DFT results

compound & system & functional & remark & result \\
\hline
clean Al(111) surface & surface Al atom (bonded to 9 Al, and to F of the adsorbate; 0.2 Å above the adsorbate-free surface's top heavy atom) beside reacted hexafluorobutadiene (split into 2 × F (on Al) and C4F4 (on Al)), coverage 0.91 per nm² & RPBE ΔSCF on r2SCAN+rVV10 geometries & its lab check passed, but had no case like this; other products may be lower & Al 2p3/2 binding energy (referenced to the Fermi level, calibrated to one measured line) 72.88 eV; Al 2p3/2 core-level shift with respect to the substrate line 0.23 eV \\
AlN(0001) surface with three F atoms per four surface Al atoms & Al atom (bonded to 3 Cl, and to 2 F of the surface) of intact adsorbed AlCl3, coverage 1.00 per nm² & HSE06 ΔSCF on r2SCAN+rVV10 geometries & its lab check passed, but had no case like this; the slab has an unscreened polarization field; partly dissociated, with a bond stretched by over 18%; the slab's own field lowers the top's lines by roughly 0.55 eV against the substrate's; its calibration, in a metal, may not carry over; at best metastable, as a reacted form is lower; a bond of the surface opens & Al 2p3/2 core ionization energy (relative to the vacuum level of the surface with no adsorbate, calibrated using one experimental peak) 82.49 eV \\
wurtzite ZnO(10$\bar{1}$0) hydroxylated to 3.0 terminal and 3.0 bridging OH plus 3.0 adsorbed H$_2$O per nm² & Al atom (in C4H10AlO; bonded to O and C, and to 2 O of the surface) of the adsorbed product of the step O-H* + AlMe2(OiPr) → O-AlMe(OiPr)* + CH4, coverage 0.75 per nm² & PBEsol ΔSCF on r2SCAN+rVV10 geometries & its lab check passed, but had no case like this; its calibration, in a metal, may not carry over; the product may have lower forms & Al 2p3/2 core ionization energy (relative to the vacuum level of the surface with no adsorbate, calibrated using one experimental peak) 78.03 eV \\
hydroxylated anatase TiO2(001), with 4.7 terminal OH per nm² & Al atom (bonded to 2 C and Cl, and to O of the surface) of intact adsorbed AlMe2Cl, coverage 0.78 per nm² & PBEsol ΔSCF on r2SCAN+rVV10 geometries & its lab check passed, but had no case like this; the real surface's full reconstruction is left out; its calibration, in a metal, may not carry over; at best metastable, as a reacted form is lower & Al 2p3/2 core ionization energy (relative to the vacuum level of the surface with no adsorbate, calibrated using one experimental peak) 78.22 eV \\
bare (0001) surface of α-Al$_2$O$_3$ & surface Al atom (bonded to 3 O, and to Cl of the adsorbate; 0.4 Å above the adsorbate-free surface's top heavy atom) beside the adsorbed product of the step BCl3 → BCl2* + Cl*, coverage 0.73 per nm² & HSE06 ΔSCF on r2SCAN+rVV10 geometries & its lab check passed, but had no case like this; its calibration, in a metal, may not carry over; the product may have lower forms & Al 2p3/2 core ionization energy (relative to the vacuum level of the surface with no adsorbate, calibrated using one experimental peak) 79.96 eV \\
hydroxylated hexagonal La2O3(0001), with 10.0 OH per nm² & Al atom (in C2H5Al; bonded to C, and to 3 O of the surface) of the adsorbed product of the step O-H* + O-AlEt2* → (O)2AlEt* + C2H6 (earlier: AlEt3 monomer binds at O-H and loses Et as C2H6), coverage 0.83 per nm² & PBEsol ΔSCF on r2SCAN+rVV10 geometries & its lab check passed, but had no case like this; one of several forms of this termination; the surface is metastable, as it has a lower form; its calibration, in a metal, may not carry over; the product may have lower forms; a little less sure, as it converged slowly & Al 2p3/2 core ionization energy (relative to the vacuum level of the surface with no adsorbate, calibrated using one experimental peak) 76.02 eV \\
(100)-oriented Si$_{0.5}$Ge$_{0.5}$ in the 2×1 dimer reconstruction with one chemisorbed Cl at every dimer atom & Al atom (in C2H6Al; bonded to 2 C, and to 2 Cl of the surface) of reacted AlMe3 (split into C2H6AlCl (with Cl from the slab, on Cl) and CH3 (on Si)), coverage 0.82 per nm² & HSE06 ΔSCF on r2SCAN+rVV10 geometries & its lab check passed, but had no case like this; one random arrangement of the alloy; its calibration, in a metal, may not carry over; other products may be lower & Al 2p3/2 core ionization energy (relative to the vacuum level of the surface with no adsorbate, calibrated using one experimental peak) 78.92 eV \\